Computed values

At the HISS level, a free-standing 2D crystal of hafnium diselenide (HfSe2) shows a calculated largest gap near EF of 1.733 eV and a calculated gap between the highest occupied and lowest unoccupied levels of 1.733 eV.
According to PBEsol, CdZn3Se2Te2(010) surface [Cm] (t_film = 4.2 Å) has a calculated Eg (direct) of 2.542 eV.
According to HISS, the (010) surface of MgBe2Te3 [Cc] (12.6 Å film) has a calculated Eg (direct) of 3.220 eV.
At the LAK level, Sr4SnPbS6 (strontium tin lead sulfide) [C2] shows a mh* (harmonic average over directions) of 1.300 m₀ and a 50th-percentile optical transition energy of 5.245 eV.